DFT results

Task: estimate the HSE06 result for a sheet of SnGeSe2 (space group P21/c) (1 layer).
Answer: IP 4.91 eV

Q: What does BLYP give for the (100) face of YBa2O3F (space group P4/nmm) (6.5 Å film)?
A: The IP is 2.87 eV.